Calculated properties

Task: estimate the LDA result for tetragonal ordered PbZr$_{0.5}$Ti$_{0.5}$O$_{3}$ (P4/mmm) (remark: doubtful).
Answer: average electron effective mass 0.71 m0

Q: What does PBE give for cubic perovskite PbCsBr$_{3}$ (uniaxial [110] strain of -2.4%)?
A: The average electron effective mass is 0.23 m0.

Task: estimate the PBEsol result for rhombohedral Ga$_{2}$InLuO$_{6}$ (R3).
Answer: average electron effective mass 0.25 m0

Task: estimate the AM05 result for Al4BN6Y (P3m1) (remark: doubtful).
Answer: average electron effective mass 1.56 m0

Task: estimate the MS2 result for orthorhombic NbVTa$_{2}$O$_{10}$ (Amm2) (15 GPa) (remark: doubtful).
Answer: average electron effective mass 1.87 m0

Task: estimate the PBEsol result for cubic SnZrBa$_{2}$O$_{6}$ (Fm$\bar{3}$m).
Answer: average electron effective mass 0.46 m0

Task: estimate the PBE result for W2MoO9 (Cmmm) (+3% uniaxial strain along [001]) (remark: doubtful: the gap is so narrow that the bands may be inverted).
Answer: average electron effective mass 0.23 m0

Q: What does r2SCAN give for tetragonal Ti$_{2}$PbSrO$_{6}$ (P4/mmm) ((001)-plane biaxial strain: -3%) (remark: doubtful)?
A: The average electron effective mass is 0.67 m0.

Task: estimate the PBEsol result for CuAu-ordered Al$_{0.5}$Ga$_{0.5}$N.
Answer: average electron effective mass 0.24 m0

Q: What does r2SCAN give for orthorhombic Sr$_{2}$OF$_{2}$ (Cmmm)?
A: The average electron effective mass is 0.56 m0.

Q: What does PBEsol give for orthorhombic WBi$_{2}$O$_{6}$ (Aea2) (+1.6% uniaxial deformation along [001], cell otherwise fixed) (remark: doubtful)?
A: The average electron effective mass is 1.93 m0.

Q: What does PBEsol give for rhombohedral LuLaO$_{3}$ (R$\bar{3}$c) (4 GPa)?
A: The average electron effective mass is 0.64 m0.